Computed values

Q: What does r²SCAN+rVV10 give for Li single atom on a free-standing 1H-WSe2 monolayer with a single O-for-Se substitution in the top Se layer (binding site reached from above, in-plane periodic sheet, 81 atoms per cell excluding the adatom) (remark: the spin state depends on the k-mesh)?
A: The HOMO level, with the atom-side vacuum level as zero is -3.50 eV and the LUMO energy relative to the vacuum level on the atom's side is -3.41 eV.

Q: What does rev-vdW-DF2//r²SCAN+rVV10 give for the ligand transfer F* + BCl3 → Cl* + BFCl2, which hands Cl to a top Al atom (originally bonded to 3 O and 3 F; already with 1 Cl in place of as many F) on fluorinated α-Al2O3(0001), with 15.3 F per nm² (1.37 nm² cell) (remark: not checked against measurements)?
A: The E_ads before reaction (negative = bound) is -0.28 eV and the ΔE_rxn (separated reactants → separated products, lowest-energy surface configuration found) is 0.72 eV.

Q: What does r²SCAN+rVV10 give for the band of the symmetric N-H stretch of hydrogen-bonded NH2 bonded to Si (one mode per cell) at the reacting site after the step Mo(CO)6 → Mo(CO)5* + CO on β-Si3N4(0001) covered with NH2 (6.0 nm⁻²) and NH (6.0 nm⁻²) (simulation cell of 1.5 nm²) (remark: the product may have lower forms)?
A: The mean internuclear distance r of the bonds taking part in the stretch is 1.011 angstrom, the bond-projected interatomic force constant in Cartesian coordinates is 41.7 eV/Å² and the hydrogen-bond length from H to N or O is 2.19 Å.

Q: What does r²SCAN + SOC give for Li2AgSn (Fm-3m) (after r2SCAN structural relaxation) (remark: the lattice has imaginary phonons at 295 K in one or more functionals)?
A: The mean Fermi velocity vF is 10.8 ×10⁵ m/s.

Task: estimate the detailed balance with unit sticking on optB88-vdW//rev-vdW-DF2 result for adsorbed I atom on Ti5Si3(0001) with mixed Si–Ti termination (remark: the same calculation in rev-vdW-DF2 missed its lab check on binding energies; the program warned about an electronic state).
Answer: log10(kd/s⁻¹) for desorption at 200 °C -28.4, log10(kd/s⁻¹) for desorption at 300 °C -20.9 and log10(kd/s⁻¹) for desorption at 400 °C -15.7

Task: estimate the DD-PBE0 on HSE06 geometries result for F on O's site next to interstitial F in monoclinic HfO2 (P21/c) (charge -1, spin 1/2, on the O site with 3 Hf at a mean 2.08 Å, about C1 symmetry).
Answer: total spin population on the F atoms 0.01 electrons, total spin population on the Hf atoms 0.64 electrons and total spin population on the O atoms 0.34 electrons

Task: estimate the r²SCAN on HSE06 geometries result for S on Si's site next to a vacancy of Si in diamond cubic Si (Fd-3m) (charge +1, spin 1/2, about Cs symmetry, nucleus: Si with 3 Si at 2.36 to 2.48 Å, 3.66 Å from the atom with the most spin, mean of 2 alike).
Answer: atomic spin population (Voronoi partitioning) 0.029 electrons

Q: What does optB88-vdW//r²SCAN+rVV10 give for the reaction O-H* + MoO2Cl2 → O-MoO2Cl* + HCl at a full inhibitor layer of trimethoxy(phenyl)silane (bound by SiPh(OMe)3 + H* → SiC8H11O2* + CH4O; 2.1 per nm²) on amorphous SiO2 with 4.1 OH/nm² (supercell area of 1.45 nm²) (remark: not checked against measurements; one patch of a glass that a learned potential made; the slab has a lower form)?
A: The transition-state energy relative to the separated reactants is -0.20 eV, the reaction barrier from the adsorbed state is 0.46 eV, the ΔE, separated reactants → adsorbed products is -0.49 eV and the reaction energy to the fully separated products, referenced to the separated reactants is -0.20 eV.